Computed values

AlMe2Cl adsorbed on bare anatase TiO2(101), coverage 0.86 per nm², intact | r2SCAN+rVV10 | d$_{min}$(Cl_ads-Ti_surf): 2.57 angstrom | d$_{min}$(Al_ads-O_surf): 1.84 angstrom | largest change in Al–Cl bond distance upon adsorption: 0.173 angstrom | largest change in Al–C bond distance upon adsorption: 0.035 angstrom